Simulation summary

1. ZnTe (F-43m), vacancy of Zn, in its lowest form at each charge: HSEsol (remark: not checked against measurements) relaxation volume (charge -1, Fermi level at the valence band top) -19.7 Å³, relaxation volume (charge -1, Fermi level at the conduction band bottom) -35.9 Å³, slope of the formation energy with tensile biaxial strain in the (001) plane (charge -1, Fermi level at the valence band top) 58 meV/%, slope of the formation energy with tensile strain under uniaxial stress along [110] (charge -1, Fermi level at the valence band top, minimum over orientations) 9 meV/%, slope of the formation energy with tensile strain under uniaxial stress along [110] (charge -1, Fermi level at the valence band top, maximum over orientations) 47 meV/%
2. HCOO overlayer on Ir(100), 1.19 nm² cell: r2SCAN+rVV10//rev-vdW-DF2 (remark: a forced packing, past saturation) mean formation energy per adsorbate (10.9 per nm², against H2O(g), CH4(g) and H2(g)) 2.26 eV
3. ZrSiO4 (I41/amd), P on Si's site next to a vacancy of O, charge -3, atom: P with 1 O at 1.68 Å and 1 Zr at 2.40 Å, part of the defect: PBEsol ΔSCF on r2SCAN geometries (remark: such values missed their lab check, which had only other elements) core-level P 2p binding-energy shift (relative to P on Si's site at charge +1) -6.64 eV
4. α-Al2O3 (R-3c), interstitial Au, in its lowest form at each charge: r2SCAN (remark: a doubtful state; not checked against measurements) transition level above valence band (+1/-1) 4.79 eV, pressure coefficient of the transition level's height above the valence band (+1/-1) 7 meV/GPa, pressure coefficient of the transition level's depth below the conduction band (+1/-1) 42 meV/GPa
5. luzonite Ga0.75Al0.25As (P-43m), Cu_Ga, an ordered alloy: r2SCAN (remark: the spin is unsure) unpaired electrons (charge -1) 1, unpaired electrons (charge -2) 0.0
6. indium zinc oxide (amorphous, 2 In per 1 Zn), Zn atom (bonded to 4 O at 1.86 to 2.09 Å), defect-free, quenched sample 6: HSE06 on r2SCAN geometries (remark: such values missed their lab check; a learned potential made the glass) quadrupole coupling C_Q of ⁶⁷Zn 26.1 MHz
7. GaN/SiO2 heterostructure formed on the polar surfaces of GaN, added Si atom (bonded to 3 N at 1.69 to 1.72 Å; 1.3 Å into the GaN from the interface at the Ga face (0001) of GaN) at a Ga dangling bond (backed by three N) with Si in place of the Ga (charge +2; 1.3 Å into the GaN from the interface at the Ga face (0001) of GaN) in a stack: r2SCAN ΔSCF on HSE06 geometries (remark: atoms' shifts narrowly missed their lab check; one small model of the interface; the frozen core made Si's shifts 12% too large in test molecules; includes this model's interface dipole) core-level Si 2p binding-energy shift (relative to the mean line inside the amorphous SiO2 without the defect) 0.67 eV
8. reaction Mo(C6H6)2* → Mo(cyclo[CCHCHCHCHCH])(C6H6)* + H* on Si-terminated tetragonal MoSi2(112) precovered with 1.2 C6H6 per nm², 1.65 nm² cell: harmonic transition-state theory on optB88-vdW//rev-vdW-DF2 (remark: the same calculation in rev-vdW-DF2 missed its lab check on clean surfaces' barriers; may be too fast, as any rise to the separated fragments isn't counted) log10 of the reaction probability per collision from the gas (300 °C, if the layer doesn't block it) -4.6
9. gaseous HfMe(OMe), name: methoxo(methyl)hafnium: G0W0@ωB97X-D3(BJ)//ωB97X-D3(BJ) (remark: not checked against measurements) binding energy of occupied level 7 (counted from the highest, with levels of like energy grouped) 15.8 eV, binding energy of occupied level 8 (counted from the highest, with levels of like energy grouped) 21.5 eV, binding energy of occupied level 9 (counted from the highest, with levels of like energy grouped) 22.2 eV, binding energy of occupied level 10 (counted from the highest, with levels of like energy grouped) 30.4 eV
10. tetragonal Al1 Ti1 (P4/mmm), L10 structure, in biaxial tension in (001), equal strains in the plane, free along its normal: r2SCAN (remark: run without spin, though a magnetic state lies lower at the highest stress) strain normal to the plane (at 0.8% biaxial strain) -0.8 %, strain normal to the plane (at 2% biaxial strain) -2.0 %, strain normal to the plane (at 4% biaxial strain) -4.4 %, strain normal to the plane (at 6% biaxial strain) -6.9 %
11. Ga7AlAs8 (F-43m), interstitial Au, an ordered alloy: HSE06 distance from the Au atom to its nearest neighbour, Ga (charge +1) 2.45 Å, distance from the Au atom to its nearest neighbour, As (charge -1) 2.39 Å
12. Ga1 N1, Cd_Ga–P_N center, charge 0, spin 1/2, about Cs symmetry, nucleus: Ga with 4 N at 1.92 to 1.96 Å, 5.04 Å from the atom with the most spin, mean of 2 alike: r2SCAN on HSE06 geometries quadrupole coupling eQVzz/h of ⁶⁹Ga 8.73 MHz, net spin on the atom (in its Voronoi cell) 0.004 electrons